DFT results

ZnMn2SnO6 [R3] was studied in BLYP, where its max. atomic spin moment m_s equals 4.124 Bohr magnetons. Within vdW-DF3-opt2, Ba2As [Fm-3m] (remark: doubtful: it includes the strain energy of another functional's geometry) is found to have a formation enthalpy of -0.93 eV atom⁻¹. A neutral aluminum-on-gallium antisite (Al_{Ga}) (site 3 of 5) in Ga7AlSb8 [Pmm2] (vs. pure elements, 32 atoms/cell) was studied in SevenNet-l3i5 (machine-learned potential), where its defect formation energy equals -0.10 eV. A neutral hydrogen interstitial (H_{i}) in TaNb7N5 [Amm2] (vs. pure elements, 26 atoms/cell) was studied in r2SCAN+SOC (remark: doubtful: it includes the strain energy of another functional's geometry), where its defect formation energy equals -0.24 eV. CdZn5S5Se [Cm] was studied in B3LYP, where its calculated largest energy gap near the Fermi level equals 2.788 eV and its calculated energy gap between occupied and unoccupied states equals 2.788 eV. Within r2SCAN+D4, a (001) slab of Ca2BN2F [Pnma] (film thickness 9.9 Å) is found to have a calculated min. direct gap of 2.973 eV. Within DFT-LDA, a (100) slab of UCuAs2 [P4/nmm] (film thickness 3.9 Å) is found to have a near-Fermi-level density of states (DOS, window half-width ≈ 0.2 eV) of 1.996 states/eV per atom, a spin polarization around the Fermi energy of 94.17 % and a max. atomic spin moment m_s of 1.110 Bohr magnetons. Within r2SCAN meta-GGA, RbCaVI6 [P312] is found to have a net magnetic moment μ of 0.22 μB per atom.